According to PET-OMat-S (machine-learned potential), intermetallic Fe2PtNi (I4/mmm, no. 139) (remark: without LO-TO splitting) has an ω_max(Γ) of 245 1/cm.